Simulation summary

* Nb2Ru in I4/mcm, No. 140, lattice fixed to that of Nb2Fe: WC average DOS within approximately ±0.2 eV of the Fermi level 1.012 states/eV per atom
* ScAl2B6 in P6/mmm, No. 191: DFT-HSE06 average DOS within approximately ±0.2 eV of the Fermi level 0.159 states/eV per atom, Voigt–Reuss–Hill shear modulus 155.9 GPa, Hill-averaged Young's modulus 371.3 GPa, C11 554.9 GPa, C12 100.6 GPa, C13 33.94 GPa
* dihafnium nitride in I4_1/amd, No. 141, lattice fixed to that of Ti2N: WC average DOS within approximately ±0.2 eV of the Fermi level 0.387 states/eV per atom
* NbMo5Pt2 in P-4m2: DFT-PBEsol average DOS within approximately ±0.2 eV of the Fermi level 1.111 states/eV per atom, Voigt–Reuss–Hill shear modulus 98.94 GPa, Hill-averaged Young's modulus 265.1 GPa, C11 512.0 GPa, C12 164.2 GPa, C13 159.7 GPa
* MgY2ScN in P4/mmm, No. 123: sX-LDA average DOS within approximately ±0.2 eV of the Fermi level 0.527 states/eV per atom
* YPdSi2 in R-3m, No. 166, lattice fixed to that of YPdGe2: DFT-HSE06 average DOS within approximately ±0.2 eV of the Fermi level 0.304 states/eV per atom, average Fermi velocity 7.032 10⁵ m/s
* In4GeS3 in I4/mmm, No. 139, +2% [100] uniaxial strain: DFT-r2SCAN average DOS within approximately ±0.2 eV of the Fermi level 0.246 states/eV per atom, E_strain 2.029 meV per atom, tension-positive uniaxial stress 1.544 GPa
* Ta2Nb2GeSi in P4mm, No. 99: DFT-PBEsol average DOS within approximately ±0.2 eV of the Fermi level 0.499 states/eV per atom
* LuCuGe in P63/mmc, on the lattice of LuCuSi: PBEsol+D3(BJ) average DOS within approximately ±0.2 eV of the Fermi level 0.376 states/eV per atom
* Ta4InC2P in P-6m2: MS-B86bl average DOS within approximately ±0.2 eV of the Fermi level 0.373 states/eV per atom
* NiAlP in F-43m: AM05 average DOS within approximately ±0.2 eV of the Fermi level 0.182 states/eV per atom, average Fermi velocity 4.877 10⁵ m/s, Voigt–Reuss–Hill shear modulus 51.42 GPa, Hill-averaged Young's modulus 138.3 GPa, C11 184.8 GPa, C12 131.0 GPa
* HfMoSi2C4 in P3m1, No. 156, ε_biax = -1% in the (0001) plane: HSE03 (remark: doubtful: the average over energy may be far from the value at the Fermi level itself, and can even change the other way) average DOS within approximately ±0.2 eV of the Fermi level 0.328 states/eV per atom
* VCu3 in Pm-3m, No. 221, lattice fixed to that of VIr3: DFT-PBEsol average DOS within approximately ±0.2 eV of the Fermi level 0.668 states/eV per atom, average Fermi velocity 3.505 10⁵ m/s, spin polarisation near the Fermi level -6.81 %, largest local magnetic moment (spin contribution) 2.242 Bohr magnetons, ħω_p (directional average) 4.619 eV, directionally averaged resistivity–mean free path product 10.41 10⁻¹⁶ Ω m²
* YMn2Cu in R3m: DFT-r2SCAN average DOS within approximately ±0.2 eV of the Fermi level 0.415 states/eV per atom, average Fermi velocity 1.934 10⁵ m/s
* Ti3B4 in Immm, No. 71: DFT-HSE06 average DOS within approximately ±0.2 eV of the Fermi level 0.230 states/eV per atom
* RuPt2CuAl2 in P-4m2, No. 115: DFT-r2SCAN average DOS within approximately ±0.2 eV of the Fermi level 0.605 states/eV per atom, ħω_p (directional average) 2.938 eV, basal-plane Drude plasma energy ħω_p 3.297 eV, free-carrier plasma energy in the c direction 2.040 eV, directionally averaged resistivity–mean free path product 20.21 10⁻¹⁶ Ω m², bulk resistivity × MFP, basal plane 16.44 10⁻¹⁶ Ω m²
* NbMoN in P4/nmm, No. 129, ε_biax = +1% in the (001) plane: r2SCAN+rVV10 average DOS within approximately ±0.2 eV of the Fermi level 0.311 states/eV per atom, E_strain 5.064 meV per atom, average in-plane stress (tensile positive) 6.549 GPa
* MgTi2C in R-3m, No. 166: LDA (VWN) average DOS within approximately ±0.2 eV of the Fermi level 0.573 states/eV per atom, average Fermi velocity 2.485 10⁵ m/s
* CaAg2Sn in Fm-3m, No. 225: DFT-r2SCAN average DOS within approximately ±0.2 eV of the Fermi level 0.208 states/eV per atom, ħω_p (directional average) 4.828 eV, directionally averaged resistivity–mean free path product 20.63 10⁻¹⁶ Ω m²
* ZrPdNiAl in F-43m, No. 216: DFT-HSE06 average DOS within approximately ±0.2 eV of the Fermi level 0.584 states/eV per atom, average Fermi velocity 4.469 10⁵ m/s
* zirconium monosulfide in P4/nmm, No. 129, ε_biax = +1.6% in the (110) plane: DFT-PBEsol average DOS within approximately ±0.2 eV of the Fermi level 0.689 states/eV per atom, E_strain 9.109 meV per atom, average in-plane stress (tensile positive) 4.877 GPa
* Nb4Au3 in P6/mmm, No. 191: DFT (LDA) (remark: doubtful) average DOS within approximately ±0.2 eV of the Fermi level 0.982 states/eV per atom
* Ti2InN in R3m, No. 160: rSCAN average DOS within approximately ±0.2 eV of the Fermi level 0.561 states/eV per atom, average Fermi velocity 2.813 10⁵ m/s
* VW2 in I4/mmm, +1.5% shear strain between [001] and [110]: TM average DOS within approximately ±0.2 eV of the Fermi level 0.464 states/eV per atom, average Fermi velocity 6.549 10⁵ m/s, E_strain 0.916 meV per atom, τ 1.523 GPa